{"compound": "ordered Cs0.5Rb0.5HS", "space_group": "Pm", "system": "+1.5% biaxial strain in the (100) plane, other dimensions held", "method": "r2SCAN meta-GGA", "remark": "doubtful: the differences between the cells may be largely numerical noise or rounding; without LO-TO splitting", "highest-frequency Γ mode without LO–TO splitting [cm-1]": 2661}
{"compound": "Cd3HgZn2Te6", "space_group": "Cm", "system": "+1% biaxial strain in the (100) plane", "method": "Stillinger-Weber (force field)", "remark": "without LO-TO splitting", "highest-frequency Γ mode without LO–TO splitting [cm-1]": 259}
{"compound": "Ta2Si", "space_group": "I4/mcm", "method": "DFT-LDA", "density of electronic states g(E) within roughly 0.2 eV on either side of the Fermi level [states/eV per atom]": 0.571}
{"compound": "PbCdSTe", "space_group": "Cm", "method": "PET-MAD-S 1.6 (machine-learned potential)", "bulk modulus K [GPa]": 52}
{"compound": "ZrAlSe", "space_group": "P4/nmm", "method": "MACE-MPA-0 (machine-learned potential)", "atomic volume [Å³/atom]": 19.8}
{"compound": "BeZnSeTe", "space_group": "Pmm2", "system": "+1.2% uniaxial strain along [001]", "method": "r2SCAN meta-GGA", "calculated E_g^dir [eV]": 1.901}
{"compound": "Ru3As2", "space_group": "P-3m1", "system": "on the lattice of Ru3P2", "method": "MACE-MPA-0 (machine-learned potential)", "remark": "without LO-TO splitting", "highest-frequency Γ mode without LO–TO splitting [cm-1]": 345}
{"compound": "Ba2AlNbO6", "space_group": "P4/mmm", "method": "MACE-MPA-0 (machine-learned potential)", "bulk modulus K [GPa]": 144}
{"compound": "Na3F2Cl", "space_group": "P-3m1", "method": "WC", "lowest optical-branch frequency at the BZ center (negative for an imaginary mode) [cm-1]": 105.7}
{"compound": "Sc6TaSbO2", "space_group": "Fm-3m", "method": "r2SCAN meta-GGA", "remark": "without LO-TO splitting", "highest-frequency Γ mode without LO–TO splitting [cm-1]": 429}
{"compound": "SrTiF6", "space_group": "Fm-3m", "method": "WC", "remark": "doubtful", "electron effective mass m* [m_e]": 5.05}
{"compound": "CsTlZrF6", "space_group": "P312", "method": "HSE06+BSE", "binding energy of the lowest zero-momentum exciton [eV]": 1.811, "E_opt (first bright exciton) [eV]": 4.654, "RI at 589 nm (incl. excitons)": 1.658}
{"compound": "BaCF", "space_group": "C2/m", "system": "+1.2% biaxial strain in the (001) plane", "method": "BEEF-vdW", "atomic volume [Å³/atom]": 22.6}
{"compound": "Ti2In", "space_group": "Cmcm", "system": "-1.5% biaxial strain in the (001) plane", "method": "r2SCAN meta-GGA", "density of electronic states g(E) within roughly 0.2 eV on either side of the Fermi level [states/eV per atom]": 0.811, "strain energy [meV per atom]": 6.826, "avg. in-plane stress (+ = tension) [GPa]": -4.156}
{"compound": "CaPdGa2Sn", "space_group": "Fmm2", "method": "MS2", "density of electronic states g(E) within roughly 0.4 eV on either side of the Fermi level [states/eV per atom]": 0.351}
{"compound": "MgZrCuAg", "space_group": "F-43m", "system": "on the lattice of MgZrAuAg", "method": "TPSS", "density of electronic states g(E) within roughly 0.2 eV on either side of the Fermi level [states/eV per atom]": 0.529, "mean Fermi velocity ⟨v_F⟩ [10⁵ m/s]": 4.388}
{"compound": "Ti3C", "space_group": "Cmmm", "method": "WC", "remark": "doubtful: it includes the strain energy of another functional's geometry", "formation energy [eV per atom]": -0.44}
{"compound": "KNaLiSb", "space_group": "R3m", "method": "PBEsol+D3(BJ)", "calculated E_g^dir [eV]": 0.248}
{"compound": "ordered Hf1.5Zr0.5CN", "space_group": "P-6m2", "method": "DFT (PBEsol)", "density of electronic states g(E) within roughly 0.2 eV on either side of the Fermi level [states/eV per atom]": 0.234}
{"compound": "ScAl4N5", "space_group": "I-4m2", "method": "DFT (PBEsol)", "G_H [GPa]": 81.21, "Young's modulus E in the Hill approximation [GPa]": 212.8, "stiffness matrix element C11 [GPa]": 356.7, "stiffness matrix element C12 [GPa]": 50.99, "stiffness matrix element C13 [GPa]": 151.7}
{"compound": "Cs3AuI2", "space_group": "I4/mmm", "method": "PET-MAD-S 1.6+D3(BJ) (machine-learned potential)", "stiffness matrix element C44 [GPa]": 2.19, "Poisson's ratio (Voigt–Reuss–Hill average)": 0.283, "longitudinal sound speed in the polycrystalline material [km/s]": 1.952, "isotropic aggregate V_S [km/s]": 1.073, "θ_D from the mean sound velocity [K]": 94.71}
{"compound": "Ga4AlAs3N2", "space_group": "C2", "method": "HISS", "calculated band gap [eV]": 1.84}
{"compound": "ordered Ga0.25Al0.75As0.25Sb0.75", "space_group": "P3m1", "system": "+2.4% uniaxial strain along [0001], other dimensions held", "method": "DFT (PBEsol)", "lowest optical-branch frequency at the BZ center (negative for an imaginary mode) [cm-1]": 41.86}
{"compound": "CaMgAl", "space_group": "Imma", "method": "MS2", "formation energy [eV per atom]": -0.19}